Computed values

1. NbVO5 [Cm], (010) surface, 7.4 Å film: LDA (remark: doubtful: it includes the strain energy of another functional's geometry) surface energy 0.67 J/m2
2. ZrSi2 [Cmcm], (001) surface, 9.1 Å film: PBEsol surface energy 1.74 J/m2
3. LiGaS2 [Pna21], (010) surface, 7.9 Å film: PBEsol surface energy 0.53 J/m2
4. MnNbC<sub>2</sub> (10-10) [No. 194], 4.9 Å film: r2SCAN (remark: doubtful: it includes the strain energy of another functional's geometry) surface energy 2.02 J/m2
5. orthorhombic gadolinium scandate (1 0 0), 8.7 Å film: rigid-ion Morse (force field) surface energy 1.44 J/m2
6. Ti2Mo5 [C2/m], (001) surface, 13.9 Å film: MACE-MPA-0 (machine-learned potential) surface energy 3.03 J/m2
7. rutile-type ZrO2 [P42/mnm], (100) surface, 12.3 Å film: PBE surface energy 1.04 J/m2; vs observed: ZrO2 (amorphous): mean surface energy 0.7 J/m² (surface enthalpy, derived from experimental data)
8. CaFCl [P63/mmc], (11-20) surface, 9.8 Å film: PBEsol (remark: doubtful: it includes the strain energy of another functional's geometry) surface energy 0.60 J/m2
9. MgAl2 [P-3m1], (10-11) surface, 10.1 Å film: EAM (force field) surface energy 0.69 J/m2
10. VMnP (1 0 0) [No. 129], 8.7 Å film: MACE-MPA-0 (machine-learned potential) surface energy 1.93 J/m2
11. Cd<sub>3</sub>Se<sub>2</sub>Te (10-10) [No. 186], 3.8 Å film: r2SCAN surface energy 0.25 J/m2
12. PbSnTe<sub>2</sub> (1 1 0) [No. 123], 6.4 Å film: PBEsol surface energy 0.19 J/m2
13. B2 HfRu (1 1 0), 11.3 Å film: PET-OMAD-S (machine-learned potential) surface energy 2.34 J/m2
14. LaGeSn (1 0 0) [No. 119], 4.3 Å film: r2SCAN surface energy 0.67 J/m2
15. Cu2O [Pn-3m], (111) surface, 10.0 Å film: PET-OMAD-S (machine-learned potential) surface energy 0.85 J/m2
16. Ta<sub>2</sub>NbN<sub>3</sub> (10-10) [No. 190], 13.6 Å film: r2SCAN (remark: doubtful: it includes the strain energy of another functional's geometry) surface energy 3.27 J/m2